Calculated properties

Ag3Pd5 in C2/m, C2/m order with 46% unlike pairs by hybrid DFT (HSE06) (remark: doubtful: it includes the strain energy of another functional's geometry) → total-energy difference E − E(ordered Imm2) -4.512 meV per atom